Calculated properties

In-Ga-Zn oxide (amorphous, 5:1:3 metal atomic ratio), O atom (neighbours Zn at 2.03 Å (which has 5 O), Zn at 2.06 Å (5 O), In at 2.08 Å (5 O), In at 2.32 Å (5 O)), sample 6, generated by quenching, no defect introduced, smeared by 1 eV, energy axis anchored to the peak position measured for ZnO
functional: r2SCAN with half a core hole
remark: such values missed their lab check; a learned potential made the glass
oxygen K-edge XAS onset (0.25 Mb cross-section threshold): 531.18 eV
spectral centroid Ec of the oxygen K-edge absorption in the range 528 to 548 eV: 538.64 eV
energy position of peak 1 of 5 in the O K-edge X-ray absorption near-edge structure: 533.8 eV
position of the 2nd of 5 oxygen K-edge absorption peaks: 537.3 eV
O K-edge photoabsorption peak location (no. 3 of 5): 539.2 eV
position of the 4th of 5 absorption peaks at the O K edge: 542.4 eV

an extra Co atom in amorphous GeO2, charge +2, mean over cells
functional: PBEsol on r2SCAN geometries
remark: not checked against measurements; a learned potential made the glass
overall barrier to travel 10 Å from the most stable position: 1.30 eV

Si₄O₅N₂ glass, reaction Si-N + HCl → Si-Cl + H-N of one molecule with one Si-N bond, one representative scissile bond of 1.73 Å making angles of 123° and 125° at N, first shells: 2 O and 2 N around the attacked Si, 3 Si around the leaving N
functional: transition-state theory on r2SCAN+rVV10
remark: not checked against measurements; a learned potential made the glass; rough, as the saddle's unstable mode wasn't resolved; the attacked bond doesn't fully break; a higher saddle may lie on the way; no tunnelling or back reaction
log10 of the frequency factor in s⁻¹ at 900 °C, zero-point term included: 12.5

reaction Rh(EtCp)(cod)* → Rh(cyclo[CH2CH2CHCHCH2CHCHCH])(EtCp)* + H* on Rh(211) precovered with 1.1 (EtCp) per nm², 1.78 nm² cell, cod: 1,5-cyclooctadiene
functional: harmonic transition-state theory on r2SCAN+rVV10//rev-vdW-DF2
remark: the same calculation in rev-vdW-DF2 missed its lab check on clean surfaces' barriers; the slab's lower magnetic state isn't used; may be too fast, as any rise to the separated fragments isn't counted
log₁₀ of the reaction probability per gas-surface collision at 300 °C, without blocking by the layer: 0.0

H₂* → 2 H* on Al-terminated Al₃Ta(110) at 15.8 Ta nm⁻² precoverage, cell cross-section 1.4 nm^2
functional: RPBE//rev-vdW-DF2
remark: an adsorbed state may be short-lived; it may split as it lands
activation energy from the adsorbed reactant: 0.05 eV

crystalline GaAlAs₂ (P-4m2) with 3.4×10²⁰ cm⁻³ of Te impurities at 1.56% As-site occupancy, chemically ordered alloy, periodic neutral impurities, r2SCAN lattice of the undoped host, spin-orbit coupling neglected
functional: TASK on r2SCAN geometries
remark: not checked against measurements
ratio of doped to pristine band group velocity at the Fermi level, with supercell folding corrected for: 1
Bloch character of the unfolded band at the Fermi energy: 98 %
projection of the band onto Te atoms at the Fermi surface: 1.7 %
Fermi-surface band character from the original atom on the dopant site, before substitution: 0.6 %

initially clean GaAs(110) surface with Cl added to a coverage of 1.5 × 10¹⁴ cm⁻², recoil ejection of AsCl from the surface, 6.19 eV center-of-mass recoil of AsCl along the outward normal, with its As atom 1.99 Å below the highest atom and 3 As-Ga bonds to the substrate, cell area 1.35 nm², T = 0 K, one trajectory
functional: r2SCAN molecular dynamics
maximum displacement magnitude among slab atoms when the AsCl has just cleared the surface: 1.18 Å

uncovered, distorted (100) face of TaN in its cubic phase, W atom (bonded to 5 Cl, and to N and 2 Ta of the surface) of intact adsorbed WCl5, 0.65 nm⁻² coverage
functional: r2SCAN ΔSCF on r2SCAN+rVV10 geometries
remark: not checked against measurements; the thin slab distorts; the surface is metastable, as it has a lower form; the slab is probably too thin, so it may be 0.4 eV off; less sure for a transition metal in a compound
work-function-corrected W 4f7/2 binding energy shift vs. W with 6 bonded F neighbours in WF₆ vapour (Φ of the adsorbate-free surface added): -10.61 eV
tungsten 4f7/2 chemical shift (initial-state part, relative to tungsten bonded to 6 F in WF₆ vapour, after adding the work function of the surface without adsorbates): -6.24 eV
final-state (FS) term of the W 4f7/2 CLS (ref. W bound to 6 F in WF₆ gas, adsorbate-free surface WF added): -4.37 eV

the reaction Al(CH3)2Cl* + ZrBr4* → Al(CH3)2BrCl* + ZrBr3* on Al-terminated D023-ZrAl3(110)
functional: RPBE//rev-vdW-DF2
remark: the saddle is only one stage's, and another may be higher; a much lower path may exist; DFT didn't follow the whole path
ΔE‡ from the separately adsorbed reactants: 1.80 eV

TiBr₄* + SiI₃* → TiBr₃* + SiBrI₃* over Si/Ti-terminated C54 TiSi₂(131), with the axes ordered a < b < c
functional: harmonic transition-state theory on r2SCAN+rVV10//rev-vdW-DF2
remark: the same calculation in rev-vdW-DF2 missed its lab check on barriers; a reactant or product has no intact minimum; further bonds break past the saddle
log10 of the forward rate constant in s⁻¹ at 200 °C, per site at unit coverages: 0.5
log10 of the forward rate constant in s⁻¹ at 300 °C, per site at unit coverages: 2.6
log10 of the forward rate constant in s⁻¹ at 400 °C, per site at unit coverages: 4.1

alpha-germanium, (S_Ge + C_Ge) complex, at the measured lattice, charge +1, spin 1/2, about C3v symmetry, nucleus: C with 3 Ge at 1.99 to 2.00 Å, part of the defect and with the most spin
functional: HSE06
A(¹³C) principal value (smallest in magnitude): 47.8 MHz
principal ¹³C hyperfine coupling constant of intermediate magnitude: 47.8 MHz
largest-magnitude principal value of the ¹³C hyperfine tensor: 223 MHz
core contribution to A_iso(¹³C): -71.3 MHz

monoclinic zirconium dioxide, (Hᵢ + Cl_O) complex, charge -1, spin 1/2, on the O site with 3 Zr at a mean 2.09 Å, about C1 symmetry, nucleus: Zr with 6 O at 2.04 to 2.38 Å, 1 H at 2.11 Å and 1 Cl at 2.73 Å, 3.56 Å from the atom with the most spin
functional: HSE06
remark: hardly checked against measurements for such a metal; the orbital term is left out, and may be large; the isotropic part lacks core polarization
axial hyperfine parameter b of ⁹¹Zr (defined by A∥ = a + 2b): 0.61 MHz

diamond cubic silicon (Fd3̄m), (Cᵢ + B_Si) complex, total magnetic moment 0 μB for q = +1 and 1 μB for q = 0
functional: DD-r2SCAN
remark: such values missed their lab check
E(q = +1, Req of q = 0) − E(q = +1, Req of q = +1): 0.08 eV
E(q = 0, Req of q = +1) − E(q = 0, Req of q = 0): 0.98 eV

monoclinic HfO2 (P21/c), Sn on Hf's site next to interstitial Cu, charge 0, spin 1/2, about C1 symmetry, nucleus: O with 2 Hf at 2.02 to 2.10 Å and 1 Sn at 2.15 Å, 2.15 Å from the atom with the most spin
functional: r2SCAN on HSE06 geometries
remark: this charge is never the stable one; in a test radical the isotropic part was over 25% off the all-electron value
¹⁷O A_iso: -83.4 MHz
¹⁷O dipolar hyperfine coupling T (A∥ = a_iso + 2T): -12.1 MHz

aqueous Cd-Te scission with HBr as the etching species (Cd(OH)(H₂O)₂-TeH cluster for CdTe), 1 M pre-complexed etchant, +3 explicit H2O, new metal-ligand bond forms first
functional: ωB97M-V/SMD//B3LYP-D4
remark: this method missed its lab check; the metal has fewer neighbors than in many solids, so may react far more easily than its film; the metal may hold too few waters; ωB97M-V's barriers on metals are below measured ones
gas-phase electronic component of the free-energy barrier at 25 °C: 103.8 kJ/mol
implicit-solvent correction to the activation free energy at 25 °C: -46.6 kJ/mol
ZPE part of the Gibbs barrier (25 °C): -5.8 kJ/mol
thermal enthalpy term in the activation free energy at 25 °C: 1.2 kJ/mol
entropic barrier −TΔS‡ at 25 °C: -3.8 kJ/mol

pristine AlN (101̄0) facet, surface Al atom (bonded to 3 N, and to N of the adsorbate; 0.1 Å above the adsorbate-free surface's top heavy atom; one of 3 alike) beside reacted ZrCp(NMe2)3 (split into C9H17N2Zr (on Al and N) and C2H6N (on Al)), 0.59 nm⁻² coverage
functional: PBEsol ΔSCF on r2SCAN+rVV10 geometries
remark: its lab check passed, but had no case like this; other products may be lower
Al 2p3/2 CLS relative to the substrate component: 0.01 eV